DFT results

| formula | space group | theory | result |
|---|---|---|---|
| Ca3Pd7P2 | Cmmm | r2SCAN meta-GGA | average atomic basin volume of calcium from Bader analysis 12.8 Å³; average atomic basin volume of palladium from Bader analysis 20.6 Å³; average atomic basin volume of phosphorus from Bader analysis 16.2 Å³ |
| triclinic C₂₀H₄₀Ag₂N₂O₆S₈ | #2 | r2SCAN+rVV10 | average atomic basin volume of silver from Bader analysis 22.2 Å³; average atomic basin volume of carbon from Bader analysis 8.6 Å³; average atomic basin volume of oxygen from Bader analysis 15.8 Å³; average atomic basin volume of nitrogen from Bader analysis 5.9 Å³; average atomic basin volume of hydrogen from Bader analysis 5.9 Å³; average atomic basin volume of sulfur from Bader analysis 22.7 Å³ |
| MgCuAl3 | Pnma | r2SCAN meta-GGA | average atomic basin volume of magnesium from Bader analysis 7.4 Å³; average atomic basin volume of copper from Bader analysis 28.4 Å³; average atomic basin volume of aluminum from Bader analysis 16.0 Å³ |
| Sc4AgZnAl2 | R-3m | r2SCAN meta-GGA | average atomic basin volume of scandium from Bader analysis 12.5 Å³; average atomic basin volume of silver from Bader analysis 26.8 Å³; average atomic basin volume of zinc from Bader analysis 23.9 Å³; average atomic basin volume of aluminum from Bader analysis 27.6 Å³ |